First-principles data

Formula	Space group	Functional	Result
W5Mo	C2/m	r2SCAN	tungsten 5d density of states at the Fermi energy per eV per tungsten atom 0.32; molybdenum 4d density of states at the Fermi energy per eV per molybdenum atom 0.38
Ba4SrPd2	Ima2	r2SCAN	barium 5d density of states at the Fermi energy per eV per barium atom 0.73; strontium 4d density of states at the Fermi energy per eV per strontium atom 0.65; palladium 4d density of states at the Fermi energy per eV per palladium atom 0.061
Cu4 Zn3	I4/mmm	r2SCAN	copper 3d density of states at the Fermi energy per eV per copper atom 0.081; zinc 3d density of states at the Fermi energy per eV per zinc atom 0.007
Co2 La3 Zn9	Immm	r2SCAN	lanthanum 5d density of states at the Fermi energy per eV per lanthanum atom 1.31; lanthanum 4f density of states at the Fermi energy per eV per lanthanum atom 0.12; cobalt 3d density of states at the Fermi energy per eV per cobalt atom 0.64; zinc 3d density of states at the Fermi energy per eV per zinc atom 0.012
Mo4 Ni1 Ta5	P4/mmm	r2SCAN	tantalum 5d density of states at the Fermi energy per eV per tantalum atom 0.51; molybdenum 4d density of states at the Fermi energy per eV per molybdenum atom 0.63; nickel 3d density of states at the Fermi energy per eV per nickel atom 0.53
Sc2MnGa8	P4/mmm	r2SCAN	scandium 3d density of states at the Fermi energy per eV per scandium atom 0.48; manganese 3d density of states at the Fermi energy per eV per manganese atom 0.71; gallium 4s density of states at the Fermi energy per eV per gallium atom 0.060; gallium 4p density of states at the Fermi energy per eV per gallium atom 0.20
Cu1 Ga2 Si1 Sr1	Imm2	r2SCAN	strontium 4d density of states at the Fermi energy per eV per strontium atom 0.25; copper 3d density of states at the Fermi energy per eV per copper atom 0.087; gallium 4s density of states at the Fermi energy per eV per gallium atom 0.028; gallium 4p density of states at the Fermi energy per eV per gallium atom 0.20; silicon 3p density of states at the Fermi energy per eV per silicon atom 0.19
Ag1 Cl6 Co1 Li1	C2/c	r2SCAN+U	silver 4d density of states at the Fermi energy per eV per silver atom 0.46; cobalt 3d density of states at the Fermi energy per eV per cobalt atom 0.27; chlorine 3p density of states at the Fermi energy per eV per chlorine atom 0.41
Eu2TiF8	C2/m	r2SCAN	europium 5d density of states at the Fermi energy per eV per europium atom 0.020; europium 4f density of states at the Fermi energy per eV per europium atom 4.10; titanium 3d density of states at the Fermi energy per eV per titanium atom 1.36; fluorine 2p density of states at the Fermi energy per eV per fluorine atom 0.035
Bi2 Ca1 Sn2	R-3m	r2SCAN+rVV10	calcium 3d density of states at the Fermi energy per eV per calcium atom 0.018; tin 5s density of states at the Fermi energy per eV per tin atom 0.020; tin 5p density of states at the Fermi energy per eV per tin atom 0.067; bismuth 6s density of states at the Fermi energy per eV per bismuth atom 0.010; bismuth 6p density of states at the Fermi energy per eV per bismuth atom 0.039
P1 Rh5 Sn1	P4/mmm	r2SCAN	rhodium 4d density of states at the Fermi energy per eV per rhodium atom 0.86; tin 5s density of states at the Fermi energy per eV per tin atom 0.054; tin 5p density of states at the Fermi energy per eV per tin atom 0.15; phosphorus 3p density of states at the Fermi energy per eV per phosphorus atom 0.24
Hf4 N8 Nb1 Sc3	R-3m	r2SCAN	scandium 3d density of states at the Fermi energy per eV per scandium atom 0.32; hafnium 5d density of states at the Fermi energy per eV per hafnium atom 0.30; niobium 4d density of states at the Fermi energy per eV per niobium atom 1.09; nitrogen 2p density of states at the Fermi energy per eV per nitrogen atom 0.084
Au1 Sc1	Cmcm	r2SCAN	scandium 3d density of states at the Fermi energy per eV per scandium atom 1.09; gold 5d density of states at the Fermi energy per eV per gold atom 0.046
Cu1 Ga1 In1	F-43m	r2SCAN	copper 3d density of states at the Fermi energy per eV per copper atom 0.084; indium 5s density of states at the Fermi energy per eV per indium atom 0.086; indium 5p density of states at the Fermi energy per eV per indium atom 0.27; gallium 4s density of states at the Fermi energy per eV per gallium atom 0.086; gallium 4p density of states at the Fermi energy per eV per gallium atom 0.33
Ag1 C1 Y2	P21/m	r2SCAN	yttrium 4d density of states at the Fermi energy per eV per yttrium atom 0.67; silver 4d density of states at the Fermi energy per eV per silver atom 0.037; carbon 2p density of states at the Fermi energy per eV per carbon atom 0.13
In8 La1 Pd4	I4/mmm	r2SCAN	lanthanum 5d density of states at the Fermi energy per eV per lanthanum atom 0.68; lanthanum 4f density of states at the Fermi energy per eV per lanthanum atom 0.090; palladium 4d density of states at the Fermi energy per eV per palladium atom 0.23; indium 5s density of states at the Fermi energy per eV per indium atom 0.069; indium 5p density of states at the Fermi energy per eV per indium atom 0.21
C1 La4 Sb2	I4/mmm	r2SCAN+rVV10	lanthanum 5d density of states at the Fermi energy per eV per lanthanum atom 1.11; lanthanum 4f density of states at the Fermi energy per eV per lanthanum atom 0.14; carbon 2p density of states at the Fermi energy per eV per carbon atom 0.19; antimony 5s density of states at the Fermi energy per eV per antimony atom 0.009; antimony 5p density of states at the Fermi energy per eV per antimony atom 0.11
Ca2 Ga6 Pd1	P-3m1	r2SCAN	calcium 3d density of states at the Fermi energy per eV per calcium atom 0.37; palladium 4d density of states at the Fermi energy per eV per palladium atom 0.29; gallium 4s density of states at the Fermi energy per eV per gallium atom 0.076; gallium 4p density of states at the Fermi energy per eV per gallium atom 0.33
Cr3RhTe8	R-3m	r2SCAN+rVV10	chromium 3d density of states at the Fermi energy per eV per chromium atom 0.30; rhodium 4d density of states at the Fermi energy per eV per rhodium atom 0.52; tellurium 5s density of states at the Fermi energy per eV per tellurium atom 0.010; tellurium 5p density of states at the Fermi energy per eV per tellurium atom 0.46
Al1 Co6 Fe5	Immm	r2SCAN	iron 3d density of states at the Fermi energy per eV per iron atom 0.13; cobalt 3d density of states at the Fermi energy per eV per cobalt atom 0.087; aluminum 3p density of states at the Fermi energy per eV per aluminum atom 0.22
Ni2 Sr1 Zn2	Fddd	r2SCAN	strontium 4d density of states at the Fermi energy per eV per strontium atom 0.37; nickel 3d density of states at the Fermi energy per eV per nickel atom 0.45; zinc 3d density of states at the Fermi energy per eV per zinc atom 0.008
Ag1 Ba2 N1 Pt1	P4/mmm	r2SCAN+rVV10	barium 5d density of states at the Fermi energy per eV per barium atom 0.42; platinum 5d density of states at the Fermi energy per eV per platinum atom 0.25; silver 4d density of states at the Fermi energy per eV per silver atom 0.016; nitrogen 2p density of states at the Fermi energy per eV per nitrogen atom 0.21
D023 MgAg3	I4/mmm	r2SCAN	silver 4d density of states at the Fermi energy per eV per silver atom 0.029
B2 Mn1 Nb1	Pnma	r2SCAN	niobium 4d density of states at the Fermi energy per eV per niobium atom 0.46; manganese 3d density of states at the Fermi energy per eV per manganese atom 0.73; boron 2p density of states at the Fermi energy per eV per boron atom 0.082
La8Bi5As	I-4	r2SCAN+rVV10	lanthanum 5d density of states at the Fermi energy per eV per lanthanum atom 1.31; lanthanum 4f density of states at the Fermi energy per eV per lanthanum atom 0.10; bismuth 6s density of states at the Fermi energy per eV per bismuth atom 0.008; bismuth 6p density of states at the Fermi energy per eV per bismuth atom 0.11; arsenic 4s density of states at the Fermi energy per eV per arsenic atom 0.008; arsenic 4p density of states at the Fermi energy per eV per arsenic atom 0.095
Mn1 Nb1 Ni1	Imma	r2SCAN	niobium 4d density of states at the Fermi energy per eV per niobium atom 1.79; manganese 3d density of states at the Fermi energy per eV per manganese atom 0.65; nickel 3d density of states at the Fermi energy per eV per nickel atom 0.72
Zr3GaP	Cmcm	r2SCAN	zirconium 4d density of states at the Fermi energy per eV per zirconium atom 0.70; gallium 4s density of states at the Fermi energy per eV per gallium atom 0.011; gallium 4p density of states at the Fermi energy per eV per gallium atom 0.25; phosphorus 3p density of states at the Fermi energy per eV per phosphorus atom 0.039
BaCrSe2	P4/nmm	r2SCAN+rVV10	barium 5d density of states at the Fermi energy per eV per barium atom 0.009; chromium 3d density of states at the Fermi energy per eV per chromium atom 0.13; selenium 4p density of states at the Fermi energy per eV per selenium atom 0.034
Ca1 Ge1 Ni2 P1	I4mm	r2SCAN	calcium 3d density of states at the Fermi energy per eV per calcium atom 0.35; nickel 3d density of states at the Fermi energy per eV per nickel atom 0.77; germanium 4s density of states at the Fermi energy per eV per germanium atom 0.039; germanium 4p density of states at the Fermi energy per eV per germanium atom 0.38; phosphorus 3p density of states at the Fermi energy per eV per phosphorus atom 0.38
Fe1 Si3 Y3	C2/m	r2SCAN	yttrium 4d density of states at the Fermi energy per eV per yttrium atom 0.65; iron 3d density of states at the Fermi energy per eV per iron atom 0.72; silicon 3p density of states at the Fermi energy per eV per silicon atom 0.16
LaYIrGa	Amm2	r2SCAN	lanthanum 5d density of states at the Fermi energy per eV per lanthanum atom 0.88; lanthanum 4f density of states at the Fermi energy per eV per lanthanum atom 0.093; yttrium 4d density of states at the Fermi energy per eV per yttrium atom 0.66; iridium 5d density of states at the Fermi energy per eV per iridium atom 0.38; gallium 4s density of states at the Fermi energy per eV per gallium atom 0.016; gallium 4p density of states at the Fermi energy per eV per gallium atom 0.61
Ir1 Mg1 Ru1 Zr1	F-43m	r2SCAN	zirconium 4d density of states at the Fermi energy per eV per zirconium atom 0.66; ruthenium 4d density of states at the Fermi energy per eV per ruthenium atom 0.67; iridium 5d density of states at the Fermi energy per eV per iridium atom 0.35